With DFT (r2SCAN), we obtain for an H atom (of a hydroxyl; nearest O at 0.991 and 1.78 Å; its O has Ga at 2.00 Å (which has 5 O), In at 2.22 Å (6 O), In at 2.32 Å (5 O)) at interstitial H (charge +1; as a hydroxyl; nearest metals Ga at 2.5 Å, Ga at 2.6 Å, In at 2.8 Å, Ga at 2.8 Å and In at 2.9 Å) in a-InGaO (In:Ga = 1:5) (remark: such values missed their lab check, which had only other elements; a learned potential made the glass) a ²H quadrupole coupling constant C_Q of 0.218 MHz and an asymmetry parameter of the nuclear quadrupole interaction of 0.05.
With LAK on r2SCAN geometries, we obtain for an H atom (neighbours Zn at 1.66 Å (which has 4 O), Ga at 1.69 Å (3 O); nearest O at 2.60 and 2.60 Å) at interstitial H (charge -1; as H on metal; nearest metals Zn at 1.7 Å, Ga at 1.7 Å, Ga at 3.2 Å, Ga at 3.3 Å and Ga at 3.4 Å) in a-GaZnO (Ga:Zn = 2:1) (remark: such values missed their lab check, which had only other elements; a learned potential made the glass; usually not the lowest form at this charge; includes a lasting rearrangement of the glass) a ²H quadrupole coupling constant C_Q of 0.068 MHz and an asymmetry parameter of the nuclear quadrupole interaction of 0.45.
Calculations on an H atom (neighbours In at 1.77 Å (which has 4 O), In at 2.26 Å (5 O); nearest O at 2.76 and 2.83 Å) at an O vacancy holding two H (charge +2; as one H on metal and a hydroxyl; the missing O was bonded to 4 In; nearest metals In at 2.1 Å, In at 2.3 Å, In at 2.3 Å, In at 2.7 Å and Zn at 3.7 Å) in a-InZnO (In:Zn = 2:1) with DFT (r2SCAN) (remark: such values missed their lab check, which had only other elements; a learned potential made the glass) yield a ²H quadrupole coupling constant C_Q of 0.063 MHz and an asymmetry parameter of the nuclear quadrupole interaction of 0.10.
With LAK on r2SCAN geometries, we obtain for an H atom (neighbours In at 1.82 Å (which has 5 O), In at 1.90 Å (5 O); nearest O at 2.50 and 2.66 Å) at interstitial H (charge -1; as H on metal; nearest metals In at 1.8 Å, In at 1.9 Å, Zn at 2.2 Å, Zn at 3.5 Å and In at 3.5 Å) in a-InZnO (In:Zn = 5:1) (remark: such values missed their lab check, which had only other elements; a learned potential made the glass; usually not the lowest form at this charge) a ²H quadrupole coupling constant C_Q of 0.067 MHz and an asymmetry parameter of the nuclear quadrupole interaction of 0.28.
With HSE06 on r2SCAN geometries, we obtain for an H atom (neighbours Zn at 1.70 Å (which has 3 O), In at 1.91 Å (3 O); nearest O at 2.44 and 2.51 Å) at an O vacancy holding one H (charge -1; as H on metal; the missing O was bonded to 2 In, 1 Ga and 1 Zn; nearest metals In at 1.7 Å, Zn at 2.2 Å, Ga at 2.3 Å, In at 3.1 Å and Ga at 3.4 Å) in amorphous In-Ga-Zn oxide (In:Ga:Zn = 2:3:1) (remark: such values missed their lab check, which had only other elements; a learned potential made the glass; it may ionize in a larger cell; metals trap two of the electrons, and in HSE06 such forms are almost never as stable as charge +1; the sign means little, as η is near 1) a ²H quadrupole coupling constant C_Q of 0.038 MHz and an asymmetry parameter of the nuclear quadrupole interaction of 0.96.